ε-TaN [P$\bar{6}$2m], +4.5% [11$\bar{2}$0]/[1$\bar{1}$00] shear strain / DFT (PBEsol) / average nearest-neighbor distance 2.070 Å / minimum first-shell distance around Ta 2.021 Å / longest center-to-vertex distance in the Ta coordination polyhedron 2.166 Å